r2SCAN gives a neutral Ru antisite on the Ge site in Ga1 Ge1 Ru4 Zn2 (space group P4/mmm, tetragonal) (32-atom cell) a mean radial displacement of the defect's first coordination shell (positive outward) of 0.041 angstrom and a maximum change in position of a host atom of 0.045 angstrom.
r2SCAN predicts that the neutral Al vacancy in Al4 Au8 Y1 (space group P1̄, triclinic) (26-atom cell) has a mean radial displacement of the defect's first coordination shell (positive outward) of -0.049 angstrom and a maximum change in position of a host atom of 0.150 angstrom.
r2SCAN gives a neutral Ga antisite on the In site (next to 3 As and 1 Sb) in ordered In₀.₄Ga₀.₆As₀.₂Sb₀.₈ (space group Cm, monoclinic) (30-atom cell) a mean radial displacement of the defect's first coordination shell (positive outward) of -0.131 angstrom and a maximum change in position of a host atom of 0.140 angstrom.
r2SCAN predicts that the neutral B vacancy (site 3 of 8) in B8 Co7 Ni1 (space group Pm, monoclinic) (32-atom cell) has a mean radial displacement of the defect's first coordination shell (positive outward) of -0.007 angstrom and a maximum change in position of a host atom of 0.099 angstrom.
r2SCAN predicts that the neutral Y vacancy (3-fold site) in C1 S3 Te3 Y8 (space group R3̄m, rhombohedral) (30-atom cell) has a mean radial displacement of the defect's first coordination shell (positive outward) of 0.005 angstrom and a maximum change in position of a host atom of 0.141 angstrom.
r2SCAN gives the neutral N vacancy (next to 3 Nb, 2 Ta and 1 Ti) in N7 Nb2 Ta2 Ti3 (space group Cm, monoclinic) (42-atom cell) a mean radial displacement of the defect's first coordination shell (positive outward) of 0.029 angstrom and a maximum change in position of a host atom of 0.084 angstrom.
r2SCAN gives a neutral Ga-on-Ti antisite (next to 2 Ga, 4 Ir and 8 Ti) in Ti5IrGa2 (space group I4/mmm) (32-atom cell) a mean radial displacement of the defect's first coordination shell (positive outward) of 0.013 angstrom and a maximum change in position of a host atom of 0.280 angstrom.
r2SCAN predicts that a neutral Nb antisite on the K site (site 2 of 2) in K3 Nb2 O9 Ti1 (space group P3̄m1, trigonal) (30-atom cell) has a mean radial displacement of the defect's first coordination shell (positive outward) of -0.027 angstrom and a maximum change in position of a host atom of 0.291 angstrom.